Ca4PdIn (C2/c), (100) surface, 8.5 Å film by DFT-HSE06 (remark: doubtful: it includes the strain energy of another functional's geometry) => surface energy 0.56 J m⁻²
Cr$_4$AgZnS$_8$ (#119), neutral Cr antisite on the S site (next to 3 Cr and 1 Zn), periodic cell with 28 atoms by DFT-r2SCAN => average DOS within approximately ±0.4 eV of the Fermi level 0.112 states/eV per atom, spin polarization near the Fermi level 75.58 %, net μ$_{spin}$ per cell 29.98 Bohr magnetons, maximum atom-resolved spin moment 3.903 Bohr magnetons
stannite copper zinc tin sulfide, Cr dopant on a Cu site, 1 out of 8 by HISS => computed widest gap in the density of states around E$_F$ 0.734 eV, computed HOMO-LUMO gap 0.734 eV, net μ$_{spin}$ per cell 5 Bohr magnetons, maximum atom-resolved spin moment 3.978 Bohr magnetons
Sr$_2$CuGa (#160), (11$\bar{2}$0) facet, 6.5 Å thin film by DFT-PBEsol => computed energy band gap 0.00 eV
TiIrCoSi (#216), In dopant on a Si site, 1 out of 8 by DFT-r2SCAN (remark: not the ground state) => lattice parameter along the a axis 5.971 Å, average nearest-neighbor distance at the 8-coordinate dopant site 2.685 Å, relative change in volume per atom 1.896 %
PtAg$_{15}$ (#187), neutral missing Ag atom (site 2 of 5), Pt-rich limit, 32-atom supercell by PET-OMat-S (machine-learned potential) => ΔE$_f$ 0.60 eV
cubic perovskite potassium tantalum oxide, Sn dopant on a Ta site, 1 out of 8 by AM05 (remark: doubtful) => net μ$_{spin}$ per cell 0.043 Bohr magnetons, maximum atom-resolved spin moment 0.003 Bohr magnetons
RhCo$_2$Ni (#139), (100) facet, 3.6 Å thin film by DFT-PBEsol => surface energy 2.64 J m⁻²
ScHfRuCo (P4mm), Zr substituting for Hf, 1 in 8 by DFT-PBEsol (remark: doubtful) => net μ$_{spin}$ per cell 0.000 Bohr magnetons
InNbO4 (P2/c), Ga substituting for In, 1 in 4 by vdW-DF2 (remark: doubtful: it includes the strain energy of another functional's geometry) => energy of substitution -0.01 eV
Au$_6$CuAgSn$_6$ (#146) by HSEsol => V/N 21.9 Å^3/atom
Pt2In3 (P-3m1), Zn substituting for In (11-fold site), 1 in 18 by DFT-PBEsol => energy of substitution 0.23 eV